DFT results

Calculations on Hf2V6SiGe3 (space group C2) with PBEsol yield an atomic volume of 14.9 Å^3/atom.
Calculations on Mg2Ta3O8 (space group C2/m) with WC (remark: doubtful: it includes the strain energy of another functional's geometry) yield a formation enthalpy of -2.69 eV atom⁻¹.
With MS-B86bl, we obtain for SrAuO2 (space group C2/m) (under uniaxial strain of -1.5% in the [010] direction, other dimensions fixed) a computed energy gap of 1.77 eV.
Calculations on Fe2As2O7 (space group P21/c) with PBEsol yield an atomic volume of 12.2 Å^3/atom.
Calculations on Zr2Ti2C3 (space group C2/m) with PET-OMat-S (machine-learned potential) yield a formation enthalpy of -0.84 eV atom⁻¹.
With PBEsol, we obtain for Rb4PtAs2 (space group R-3m) a DOS near E_F (about ±0.2 eV) of 0.913 states/eV per atom.
Calculations on CsCl3 (space group R-3m) with PBEsol+D3(BJ) yield a wavenumber of the lowest-lying optical phonon at the Brillouin zone centre (negative if imaginary) of 37.14 1/cm.
With r2SCAN, we obtain for Li2Ti7Nb6O30 (space group P3) (under uniaxial strain of -1.5% in the [1-100] direction) (remark: doubtful: the cell isn't fully relaxed) an atomic volume of 11.7 Å^3/atom.
Calculations on GeH2ClI (space group Pna21) with DD-RSH-CAM yield a computed energy gap of 6.26 eV.
Calculations on triclinic CaGe2O5 with r2SCAN0 yield a lowest photon energy hν with α ≥ 10 μm⁻¹ of 6.870 eV, a R(589 nm) of 7.580 %, a 589 nm refractive index of 1.760, an extinction coefficient k at 589 nm of 0.000, a 193 nm refractive index of 2.043 and an extinction coefficient k at 193 nm of 0.057.
Calculations on TiMnCo4 (space group F-43m) (+1.5% biaxial strain parallel to (001)) with AM05 yield a DOS near E_F (about ±0.2 eV) of 1.183 states/eV per atom, a spin polarization near the Fermi level of -42.48 % and a highest spin magnetic moment among all atomic sites of 3.219 Bohr magnetons.
With DD-RSH-CAM, we obtain for C2H7ClN4O5 (space group P21/c) (at 4 gigapascals) a computed energy gap of 8.99 eV.
Calculations on MnFe2Al (space group I4/mmm) with optB86b-vdW yield a highest spin magnetic moment among all atomic sites of 2.153 Bohr magnetons.
Calculations on ScSiIO6 (space group P312) with r2SCAN yield an electron band mass of 0.78 m_e.
With PBEsol, we obtain for Nb3VAs4Te4 (space group C2) (at 4 gigapascals) a computed energy gap of 0.00 eV.
With PBEsol, we obtain for Au2AgSb (space group P4/mmm) (on the lattice of Pd2AgSb) a DOS near E_F (about ±0.2 eV) of 0.288 states/eV per atom, a ⟨v_F⟩ of 10.20 10⁵ m/s, a single-crystal elastic constant C11 of 269.6 GPa, a single-crystal elastic constant C12 of 156.2 GPa, a single-crystal elastic constant C13 of 229.4 GPa and a single-crystal elastic constant C33 of 222.2 GPa.
With HSE06, we obtain for HfZrB4 (space group P6/mmm) (-2% biaxial strain parallel to (10-10)) a computed energy gap of 0.00 eV.
With PET-OMAD-S+D3(BJ) (machine-learned potential), we obtain for C14H8Se2 (space group P21/c) a Hill shear modulus of 5.93 GPa, an aggregate Young's modulus Y (VRH) of 15.24 GPa and an isotropic Poisson ratio (VRH) of 0.285.
With r2SCAN+rVV10, we obtain for Pb5GeO8 (space group P-1) (-2% biaxial strain parallel to (001)) a unit-cell parameter a of 5.125 angstrom, a lattice parameter b of 5.349 angstrom, a c-axis length of 8.185 angstrom, a calculated density of 9.401 g/cm^3, a ⟨d_NN⟩ of 2.037 angstrom and a shortest center-to-vertex distance in the Pb coordination polyhedron of 2.141 angstrom.
Calculations on Pt4CoNi5 (space group P4/mmm) with PBEsol yield a DOS near E_F (about ±0.2 eV) of 1.468 states/eV per atom, a spin polarization near the Fermi level of -52.22 %, a highest spin magnetic moment among all atomic sites of 1.808 Bohr magnetons, a magnetocrystalline anisotropy energy (MAE, easy axis positive) of 0.379 meV atom⁻¹, a MCA energy density (+ easy axis, − easy plane) of 4.905 MJ/m³ and an orbital magnetic moment of the most magnetic element of 0.075 Bohr magnetons.
Calculations on Li5HF4 (space group R-3m) (+4.5% biaxial (0001) strain at constant perpendicular cell length) with mBJ yield a reciprocal of the direction-averaged inverse hole effective mass of 3.106 m_e.
With evGW0@r2SCAN, we obtain for Mg8SSe7 (space group P3m1) (-4.5% biaxial strain in the (0001) plane) a computed energy gap of 4.34 eV.
With HSE06, we obtain for RbLiZrF6 (space group P312) a computed energy gap of 9.42 eV.
Calculations on Ru2AlB2 (space group Cmmm) (using the Fe2AlB2 cell parameters) with PBEsol+SOC yield a DOS near E_F (about ±0.2 eV) of 0.505 states/eV per atom.
Calculations on Zn6STe5 (space group P3m1) (+3% biaxial strain in the (10-10) plane) with r2SCAN yield a computed E_g^dir of 0.744 eV.
Calculations on nitronium nitrate (N2O5) (space group P63/mmc) (at 2 gigapascals) with rev-vdW-DF2 (remark: doubtful) yield a reciprocal of the direction-averaged inverse hole effective mass of 2.814 m_e.
Calculations on MgCo4In3 (space group P4/mmm) with r2SCAN yield a DOS near E_F (about ±0.2 eV) of 0.398 states/eV per atom.
Calculations on InGa3AsSb3 (space group Amm2) with r2SCAN+D3(BJ) yield a computed E_g^dir of 0.247 eV.
With rVV10, we obtain for C8H4N2 (space group P21/c) (at 1.5 gigapascals) an electron band mass of 1.59 m_e.
With r2SCAN, we obtain for Zr3Bi2Sb (space group Cmcm) (under uniaxial strain of -3% in the [010] direction) a DOS near E_F (about ±0.4 eV) of 0.587 states/eV per atom and a uniaxial tensile stress (negative in compression) of -5.654 GPa.
With N12, we obtain for C10H8N3O6V (space group C2) (remark: doubtful: it includes the strain energy of another functional's geometry) a formation enthalpy of -0.60 eV atom⁻¹.
Calculations on Ba3In2As2P2 (space group Cm) (+1.5% biaxial strain in the (001) plane, other dimensions held) with HSE06 yield a computed E_g^dir of 1.071 eV, an E_strained − E_unstrained of 3.148 meV atom⁻¹ and a half-trace of the in-plane stress tensor (compression negative) of 1.123 GPa.